DFT results

The recoil ejection of H from the surface of initially bare Si(100), with buckled dimers (p(2×2)), then modified (added H: 10.2 per nm²) (kick along the outward normal to the H atom, which has 1 H-Si bond to the surface and is outermost, 1.18 nm² cell at 0 K, one trajectory after a recoil of 3.694 eV) was studied in r2SCAN molecular dynamics, where its height of the H atom above its initial position at 2.14 fs equals 0.53 angstrom, its height of the H atom above its initial position at 4.94 fs equals 1.05 angstrom, its height of the H atom above its initial position at 9.15 fs equals 1.56 angstrom and its height of the H atom above its initial position at 15.17 fs equals 2.06 angstrom. The recoil ejection of H from the surface of rearranged form of amorphous HfO2 with F, then modified (added HF: 0.8 per nm²) (kick along the outward normal to the H atom, which has 1 H-O bond to the surface and lies 2.64 Å below the highest atom, 1.19 nm² cell at 0 K, one trajectory after a recoil of 7.959 eV) was studied in r2SCAN molecular dynamics (remark: a learned potential made the glass), where its height of the H atom above its initial position at 16.8 fs equals 3.50 angstrom, its height of the H atom above its initial position at 23.24 fs equals 4.03 angstrom and its height of the H atom above its initial position at 29.98 fs equals 4.50 angstrom. The recoil ejection of H from the surface of reconstructed amorphous Al2O3 with OH (kick along the outward normal to the H atom, which has 1 H-O bond to the surface and is outermost, 1.11 nm² cell at 0 K, one trajectory after a recoil of 6.896 eV) was studied in r2SCAN molecular dynamics (remark: a learned potential made the glass), where its height of the H atom above its initial position at 1.53 fs equals 0.53 angstrom, its height of the H atom above its initial position at 3.38 fs equals 1.04 angstrom, its height of the H atom above its initial position at 6.3 fs equals 1.54 angstrom, its height of the H atom above its initial position at 11.68 fs equals 2.04 angstrom and its height of the H atom above its initial position at 19.29 fs equals 2.51 angstrom.